Calculated properties

formula & symmetry & case & expt. & functional & remark & result \\
\hline
4H-germanium & No. 194 & +3% shear, axes [0001] and [11$\bar{2}$0] & - & PBEsol0 & - & calculated minimum direct band gap 0.985 eV \\
orthorhombic YAuOTe & No. 67 & cell parameters taken from YAuOSe & - & GW (G₀W₀@r2SCAN) & - & calculated minimum direct band gap 0.506 eV \\
monoclinic ZrGe$_{2}$SSe$_{5}$ & No. 8 & - & - & HSE06+D3 & - & calculated minimum direct band gap 1.008 eV \\
Al2PAs & R3m & -0.8% biaxial strain in the (10-10) plane & - & evGW0@r2SCAN & - & calculated minimum direct band gap 3.110 eV \\
trigonal CsGeSbI$_{6}$ & No. 149 & - & - & GW (G₀W₀@r2SCAN) & - & calculated minimum direct band gap 3.766 eV \\
Pb2YNbO6 & C2/m & on the lattice of Pb2LaNbO6 & - & M06-SX & - & calculated minimum direct band gap 3.867 eV; median of the optical transition energies 7.220 eV \\
Sn₆SSeTe₄ & Cm, no. 8 & keeping the Pb₆SSeTe₄ lattice & - & evGW0@PBEsol & - & calculated minimum direct band gap 0.384 eV \\
triclinic C$_{22}$H$_{8}$S$_{6}$ & No. 2 & - & - & EV93 & - & calculated minimum direct band gap 1.022 eV \\
orthorhombic Ca$_{2}$SnO$_{4}$ (dicalcium stannate) & No. 55 & -1.5% isotropic strain within the (010) plane & unstrained Ca2SnO4 (Pbam): band gap = 5.05 eV & HSE06 hybrid DFT & - & calculated minimum direct band gap 4.732 eV; elastic strain energy 4.699 meV atom⁻¹; mean in-plane normal stress in the tension-positive convention -3.623 GPa \\
monoclinic PtI$_{2}$Br & No. 15 & - & - & r2SCAN0 & - & calculated minimum direct band gap 1.834 eV \\
trigonal Ca$_{6}$SO$_{2}$Br$_{6}$ & No. 162 & - & - & DD-RSH-CAM & - & calculated minimum direct band gap 6.368 eV \\
trigonal CaZrSeO$_{6}$ & No. 149 & cell parameters taken from CaZrTeO$_{6}$ & - & HSE06 hybrid DFT & - & calculated minimum direct band gap 3.761 eV \\
trigonal BaSr$_{2}$Ti$_{3}$O$_{9}$ & No. 164 & +2.4% isotropic strain within the (0001) plane & - & HSE06 hybrid DFT & - & calculated minimum direct band gap 3.249 eV \\
orthorhombic C$_{2}$N$_{2}$Se & No. 64 & at a pressure of 2 GPa & - & r2SCAN+rVV10 & - & calculated minimum direct band gap 3.589 eV \\
rhombohedral LiNCO & No. 148 & - & - & PBE0 & - & calculated minimum direct band gap 7.315 eV \\
trigonal GaBN$_{2}$ & No. 156 & -1% isotropic strain within the (0001) plane & - & SCAN & - & calculated minimum direct band gap 3.505 eV \\
tetragonal Pb$_{2}$Cd$_{2}$SnS$_{5}$ & No. 107 & -1% isotropic strain within the (110) plane & - & r2SCAN meta-GGA & - & calculated minimum direct band gap 0.760 eV \\
orthorhombic GeI$_{3}$F & No. 62 & at a pressure of 4.5 GPa & - & r2SCAN+rVV10 & - & calculated minimum direct band gap 1.966 eV \\
Cd3HgTe4 & R3m & - & Cd0.75Hg0.25Te (alloy, F-43m): optical gap = 1.03 eV (film, electrodeposited, annealed at 300 C, optical absorption) & HSE06 hybrid DFT & - & calculated minimum direct band gap 0.932 eV \\
triclinic Lu$_{3}$CuO$_{6}$ & No. 2 & +3% uniaxial strain parallel to [010] & - & WC & - & calculated minimum direct band gap 0.663 eV \\
rhombohedral PbZnSSe & No. 160 & - & - & HSE06 hybrid DFT & - & calculated minimum direct band gap 1.660 eV \\
ScInN2 & P3m1 & -3.6% uniaxial strain along [0001], other dimensions held & - & DFT (PBEsol) & - & calculated minimum direct band gap 0.838 eV \\
trigonal Ba$_{2}$BO$_{3}$Br & No. 150 & - & - & DD-r2SCANH & - & calculated minimum direct band gap 5.712 eV \\
stannite Cu2HgGeS4 & I-42m & +1% uniaxial strain along [100] & unstrained Cu2HgGeS4 (high-temperature orthorhombic, Pmn21): band gap = 1.6 eV & HSE06 hybrid DFT & - & calculated minimum direct band gap 1.146 eV; elastic strain energy 0.328 meV atom⁻¹; uniaxial stress (tension positive) 0.526 GPa \\
Pb7S5Se2 & C2/m & +1.5% biaxial strain in the (001) plane & - & HSE03+SOC & doubtful: the gap is so narrow that the bands may be crossed or inverted & calculated minimum direct band gap 0.249 eV \\
cubic MgHg$_{3}$Te$_{4}$ & No. 215 & - & - & HSE06 hybrid DFT & - & calculated minimum direct band gap 0.711 eV \\
tetragonal Sr$_{2}$OTe & No. 129 & at a pressure of 8 GPa & - & DFT (PBEsol) & - & calculated minimum direct band gap 1.497 eV \\
orthorhombic Sr$_{2}$HfZrF$_{12}$ & No. 21 & cell parameters taken from Ba$_{2}$HfZrF$_{12}$ & - & MGGAC & - & calculated minimum direct band gap 7.271 eV \\
GeBi2Se4 & - & sheet & - & r2SCAN+rVV10 & - & calculated minimum direct band gap 0.619 eV \\
trigonal SrPbMgH$_{6}$ & No. 156 & cell parameters taken from BaSrMgH$_{6}$ & - & HSEsol & - & calculated minimum direct band gap 3.082 eV \\
tetragonal HfPtO$_{4}$ & No. 109 & - & - & rev-vdW-DF2 & - & calculated minimum direct band gap 1.078 eV \\
Mg2SnGeO4 & Cm & - & - & HSE06@PBE & - & calculated minimum direct band gap 3.335 eV \\